Calculated properties

r²SCAN+rVV10 with HSE06 band edges + a hydrogenic model with r²SCAN's band mass gives interstitial Li in rhombohedral Sb2Te3 (R-3m) (in the growth that favours it most, with chemical potentials relative to the elements of -1.66 eV for Li) (remark: an unsure finite-size correction; a lower state may be missing; not checked against measurements) an E_form at the VBM (q = 0) of 0.77 eV.
DFT-HSE06 predicts that Pt on Al's site in α-Al2O3 (R-3c) (charge -1, spin 1, about C3 symmetry, nucleus: O with 3 Al at 1.81 to 1.95 Å and 1 Pt at 2.22 Å, 2.22 Å from the atom with the most spin, mean of 3 alike) has a ¹⁷O HFC principal value Aii (lowest in magnitude) of -30.5 MHz, a ¹⁷O principal hyperfine coupling constant (middle by magnitude) of -30.6 MHz, a ¹⁷O A-tensor eigenvalue of largest magnitude of -58.3 MHz and a core-polarisation term of the isotropic ¹⁷O HFCC of 6.87 MHz.
r²SCAN+rVV10 gives a surface Ta atom (bonded to 10 Ta, and to F and Mo of the adsorbate; 0.1 Å above the adsorbate-free surface's top heavy atom; one of 2 alike) beside reacted MoF6 (split into F4Mo (on Ta) and 2 × F (on Ta)) on bare Ta(110) (coverage 0.81 per nm²) (remark: other products may be lower) a Ta-Ta bond length (min) of 2.81 Å, a largest bonded Ta–Ta distance of 3.36 Å, a substrate–adsorbate bond distance d(Ta–F) of 2.14 Å and a substrate–adsorbate bond distance d(Ta–Mo) of 2.57 Å.
DFT-HSE06 gives Sn on Y's site in cubic Y2O3 (Ia-3) (on the Y site with 6 O neighbours at a mean 2.28 Å, net spin 1 μB at charge 0 and 0 μB at charge -1) (remark: one charge is never the lowest (negative U); such values missed their lab check) a spectral width of the emission at T = 0 K (e⁻ capture, initial q = 0) of 0.53 eV.
DFT-r2SCAN predicts that a Zn atom (bonded to 4 O; 2.77 Å from the defect) at an O vacancy (charge +2; the missing O was bonded to 1 In and 2 Ga; nearest metals Ga at 2.0 Å, In at 2.6 Å, Zn at 2.8 Å, Ga at 2.8 Å and Ga at 3.2 Å) in low-density non-crystalline InGaZnO4 (mass density 5.24 g/cm³) (remark: such values missed their lab check; a learned potential made the glass; includes a lasting rearrangement of the glass) has a QCC C_Q for Zn-67 of -35.6 MHz and an asymmetry parameter of the nuclear quadrupole interaction of 0.85.
RPBE//r²SCAN+rVV10 gives the ligand transfer Cl* + Hacac → acac* + HCl, which hands acac to a top Zn atom (originally bonded to 4 Cl) on (100) facet of δ-ZnCl2 (1.82 nm² cell) (remark: r2SCAN+rVV10 missed its lab check on barriers; a lower path may exist) a forward activation barrier starting from the adsorbed reactant of 1.78 eV, an ETS relative to the separated reactants of 2.01 eV and a reverse reaction barrier with the products still adsorbed of 0.26 eV.
RPBE//rev-vdW-DF2 predicts that the bond scission step SiH3CH3* → SiH2CH3* + H* on the Ni/Si-terminated (111) facet of NiSi at an initial coverage of 6.9 Cl* per nm² (1.16 nm² cell) (remark: not checked against measurements; the layer rearranges into a higher form than its reference, and a lower one may exist) has a reaction energy with each species adsorbed separately of -0.06 eV.
r²SCAN with half a core hole predicts that a random O atom in amorphous In-Zn oxide (In:Zn = 2:1) (defect-free) (remark: such values missed their lab check; a learned potential made the glass) has a centre of gravity of the oxygen K-edge absorption spectrum over 528–548 eV, with 1 eV broadening and calibration to the measured peak of ZnO, averaged across the 9 sites with 4 In as bonded neighbours of 538.34 eV and a center of gravity of the O K-edge absorption between 528 and 548 eV, averaged over the 4 sites with 1 In and 3 Zn nearest neighbors (1 eV broadening, calibrated against the experimental ZnO peak) of 538.71 eV.
B3LYP-D4/C-PCM with no outer waters gives the [Zn(CH2N5)(OH)(H2O)3] species in an aqueous medium (distorted trigonal bipyramidal, singlet, ligand bound by 1 ring N; ligand, in any protonation state: 5-aminotetrazolate) a distance from the most positive H to its bonded O atom of 0.971 Å, a vibrational ZPE of 366.9 kJ mol⁻¹ and a Zn coordination number of 5.
optB88-vdW//rev-vdW-DF2 predicts that HCOOH* → CHOH* + O* on Ru(0001) precovered with 2.9 tmm nm⁻² (1.02 nm² cell, tmm: trimethylenemethane) (remark: not checked against measurements; an adsorbed state may be short-lived) has a reaction energy with each species adsorbed separately of -0.12 eV.
DFT-r2SCAN predicts that a Si dangling bond (backed by three C) with added NH2 near the interface of nitrided SiO2 on the polar faces of 4H-SiC (0.7 Å into the 4H-SiC from interface 1, the Si face, (0001), of 4H-SiC against nitrided SiO2) (remark: one site in one model; one charge is only metastable; a lower structure may be missing; the passivant also bonds to other atoms; its rebonding leaves an atom further out short of a bond; its depth differs with its charge; the same calculation in HSE06 missed its lab check) has a Fermi level above the 4H-SiC VBM at which charge states +2 and 0 have equal formation energy of -0.90 eV.
r²SCAN+rVV10 gives the reaction B-O + HBr → B-Br + H-O of one molecule with one B-O bond in borophosphosilicate glass (BPSG) with 3 B and 2 P atoms per 14 Si atoms (Si28B6P4O75 cell) (at one 1.35 Å bond picked as typical, with the attacked B bonded to 3 O, and the leaving O to 1 B and 1 Si at an angle of 142° to the bond, at the transition state) (remark: the glass is a bond-switching model; the highest of 2 saddles) a Bader atomic charge Q of the attacked boron centre of 2.36 e, a partial charge (Bader) on the leaving O of -1.52 e, a Bader charge of the molecule-derived Br of -0.61 e and a partial charge (Bader) on the transferred H of 0.62 e.
DD-PBE0 on HSE06 geometries gives Ta incorporated on the Ti sublattice in rutile TiO2 (#136) (charge 0, spin 1/2, about C2v symmetry, nucleus: Ti with 6 O at 1.86 to 2.03 Å, 2.86 Å from the atom with the most spin, the higher in isotropic coupling's size of 2 such) (remark: the defect's images may have set the spin's place) a site spin magnetisation (Voronoi-cell integration) of 0.100 electrons.
LAK on r²SCAN geometries gives Sb-doped MgZnO2 (Pmc2₁), 6.25% Sb_Zn, 1.3×10²¹ cm⁻³ (ordered alloy, periodic array of neutral dopants, at the undoped r2SCAN lattice, site symmetry m, no spin-orbit coupling) (remark: the same calculation in HSE06 missed its lab check; another form is close in energy, and other methods may prefer it; the Fermi level is uncertain) an EF − EV of 3.897 eV and an energy upshift ΔE of the fundamental absorption edge of 1.054 eV.
dielectric-dependent r²SCAN hybrid on r²SCAN geometries predicts that Ta replacing Si at a full screw dislocation in cubic SiC (#216) (Burgers vector 1/2⟨110⟩, line along ⟨110⟩, core structure: glide set, reconstructed with a double period, one defect per 12.3 Å of line) (remark: the same calculation in r2SCAN missed its lab check in Si) has a binding energy to the dislocation in charge state +1 (positive = attractive) of 1.24 eV.
rev-vdW-DF2//r²SCAN+rVV10 predicts that the etch step (*Ge)GeHCl2 → *GeH + GeCl2(g) (GeCl2 leaving) on (111) surface of germanium with every outermost atom terminated by a single hydrogen atom (1.25 nm² cell) (remark: r2SCAN+rVV10 missed its lab check on barriers) has an energy barrier of 1.44 eV.
DFT-HSE06 predicts that a V_N–H pair near the Al2O3/GaN(0001) heterointerface (0.9 Å into the GaN from interface 2, the N face, (000-1), of GaN against Al2O3) (remark: one site in one model; a metastable level; the passivant doesn't stay bonded at the defect; an unsure charge correction; this method missed its lab check) has a thermodynamic charge-state transition energy (+4/+3) from the valence band top of GaN of 0.84 eV, a thermodynamic charge-state transition energy (+3/+2) from the valence band top of GaN of 0.68 eV and a thermodynamic charge-state transition energy (+2/+1) from the valence band top of GaN of 3.00 eV.
rev-vdW-DF2 predicts that the band of the bend of OH bonded to Hf and Si (mixed with the Si-O stretch of OH bonded to Si; one mode per cell) at the reacting site before the step O-Hf(OMe)3* + H2S → O-Hf(OMe)2(SH)* + MeOH (earlier: Hf(OMe)4 monomer binds at O-H and loses OMe as MeOH) on OH-terminated α-cristobalite SiO2(101) with 4.9 single Si-OH groups per nm² (1.6 nm² cell) (remark: such values missed their lab check in r2SCAN+rVV10) has a harmonic frequency of 940 1/cm.
rev-vdW-DF2//r²SCAN+rVV10 gives the etch step (*Ge)SiH3 + *Ge-H → *Ge + *Ge + SiH4(g) (SiH4 leaving, with a neighbour's H; once the site has reacted with 2 H2) on hydrogen-passivated Si0.5Ge0.5(100)-2×1 surface with a single H bonded to every dimer atom (at the Si that starts bonded to H at 1.48, H at 1.48, H at 1.49 and Ge at 2.39 Å, whose 2.39 Å bond breaks, 1.22 nm² cell) (remark: r2SCAN+rVV10 missed its lab check on barriers; may include the relief of strain in an etched pit; one random arrangement of the alloy) an E(TS) − E(adsorbed products) of 0.75 eV.
RPBE//r²SCAN+rVV10 gives the reaction O-H* + Zr(NEt2)4 → O-Zr(NEt2)3* + HNEt2 (first ligand exchange) on hydroxylated monoclinic-phase ZrO2(-111) at 4.5 bridging OH per nm² (1.33 nm² cell) (remark: not checked against measurements; includes a rearrangement after desorption) an energy cost of releasing the product molecule from the surface into the gas phase of -1.41 eV.
PW6B95-D3(BJ)//ωB97X-D3(BJ) gives gaseous Ru(CH3O)F4 an energy of the doublet relative to the quartet of 37.2 kJ mol⁻¹.
RPBE//rev-vdW-DF2 predicts that the CCH2CHCCCHCHC* fragmentation step giving CCH2CHCC* + CHCHC* on an Ir(100) slab has an Ea from the adsorbed reactant of 1.68 eV.
DFT-HSE06 predicts that a defect pair of Ta incorporated on the Sn sublattice and Al incorporated on the Sn sublattice in cassiterite (SnO2) (in its lowest form at each charge) (remark: the supercell may bias an open shell's anisotropy; not checked against measurements) has a lowest of the three principal elastic dipole components, charge +1, Fermi level pinned to the VBM (positive = lattice dilation) of -16.6 eV, an intermediate principal double-force moment of the defect (elastic dipole, positive = expansive), charge +1, Fermi level at the top of the valence band of -16.6 eV and a largest principal elastic dipole component, q = +1, Fermi level referenced to and set at the VBM (positive sign for lattice dilation) of -3.7 eV.
DFT-r2SCAN predicts that interstitial Br in TiSi (Pnma) (another low site, Br takes a site of Si and pushes that atom out, Br next to 5 Ti and 2 Si, host Si displaced off the lattice sites, 0.59 Å from the nearest ideal Si site) has a closest Br-Ti contact of 2.33 Å and a closest Br-Si contact of 2.90 Å.